First-principles data

When an inhibitor layer of methanesulfonic acid (bound by MeSO3H → CH3SO3* + ½ H2) on Mo(110) (clean surface) (1.54 nm² cell, 0.7 molecules per nm²) is calculated with r2SCAN+rVV10, the vacuum level relative to the Fermi level, E_vac − E_F is 3.90 eV. When a full inhibitor layer of 3-hexyne (bound by hexyne → C6H9* + ½ H2) on Ru(0001) (clean surface) (1.57 nm² cell, 3.2 molecules per nm²) is calculated with r2SCAN+rVV10, the vacuum level relative to the Fermi level, E_vac − E_F is 3.38 eV. When initially clean Cu(111) after adsorption of 18.2 S atoms per nm² (0.66 nm² cell) is calculated with r2SCAN+rVV10 (remark: a rebuilt layer, which a real surface needn't reach; this method missed its lab check on level shifts), the electronic work function is 5.69 eV and the work function shift with respect to the unmodified surface is 0.74 eV.